First-principles data

compound  symmetry  theory  result
Ca1 Mg2 O8 Rh3  R3m, #160  r2SCAN meta-GGA  minimum Rh–O interatomic distance 2.00 Å; minimum Mg–O interatomic distance 2.03 Å; minimum Ca–O interatomic distance 2.14 Å
Ru1 Ti2 Zr1  P4/mmm, #123  r2SCAN meta-GGA  minimum Ti–Ru interatomic distance 2.65 Å; minimum Zr–Ti interatomic distance 3.01 Å
CaFeCmHfO$_6$  F$\bar{4}$3m, #216  r2SCAN+U  minimum Fe–O interatomic distance 1.96 Å; minimum Hf–O interatomic distance 2.02 Å; minimum Ca–O interatomic distance 2.82 Å; shortest Cm–O bond length 2.82 Å
Cl5 S1 Ta1 Tl2  I4mm, #107  r2SCAN+rVV10  minimum Ta–S interatomic distance 2.21 Å; minimum Ta–Cl interatomic distance 2.38 Å; minimum Tl–Cl interatomic distance 3.39 Å
Np1 O8 Pb2 Tl1  Cmmm, #65  r2SCAN meta-GGA  minimum Np–O interatomic distance 2.06 Å; minimum Tl–O interatomic distance 2.15 Å; minimum Pb–O interatomic distance 2.22 Å
SrMgSF2  P4mm  r2SCAN meta-GGA  minimum Mg–F interatomic distance 2.04 Å; minimum Mg–S interatomic distance 2.41 Å; minimum Sr–F interatomic distance 2.63 Å
As1 Sn2 Te1  P$\bar{3}$m1, #164  r2SCAN+rVV10  minimum Sn–As interatomic distance 2.82 Å; minimum Sn–Te interatomic distance 3.07 Å
Au4 Ba1 Ca2  Immm, #71  r2SCAN meta-GGA  distance between nearest gold atoms 2.86 Å; minimum Ca–Au interatomic distance 3.03 Å; minimum Ba–Au interatomic distance 3.39 Å
Ca6 Ga2 Ge1  Immm, #71  r2SCAN meta-GGA  distance between nearest gallium atoms 2.50 Å; minimum Ca–Ga interatomic distance 3.06 Å; minimum Ca–Ge interatomic distance 3.17 Å
Hg2 I5 Na1  P1, #1  r2SCAN+rVV10  minimum Hg–I interatomic distance 2.70 Å; minimum Na–I interatomic distance 3.06 Å
As2 Ti1 Zr1  P$\bar{3}$m1, #164  r2SCAN meta-GGA  minimum Ti–As interatomic distance 2.56 Å; minimum Zr–As interatomic distance 2.66 Å
Br4 Cu1 Rb2  P4/mmm, #123  r2SCAN+rVV10  minimum Cu–Br interatomic distance 2.43 Å; minimum Rb–Br interatomic distance 3.48 Å
Ge4 Mg1 Y4  Pnma, #62  r2SCAN meta-GGA  distance between nearest germanium atoms 2.56 Å; minimum Mg–Ge interatomic distance 2.73 Å; minimum Y–Ge interatomic distance 2.85 Å
Hf2 In1 Rh1  P4/mmm, #123  r2SCAN meta-GGA  minimum Hf–Rh interatomic distance 2.81 Å; distance between nearest indium atoms 3.06 Å
Au2 Cu1 Ti2  C2/m, #12  r2SCAN meta-GGA  minimum Cu–Au interatomic distance 2.68 Å; minimum Ti–Cu interatomic distance 2.69 Å; minimum Ti–Au interatomic distance 2.71 Å
La3 Mg4 Si4  Immm, #71  r2SCAN meta-GGA  distance between nearest silicon atoms 2.36 Å; minimum Mg–Si interatomic distance 2.57 Å; minimum La–Mg interatomic distance 3.30 Å; minimum La–Si interatomic distance 3.34 Å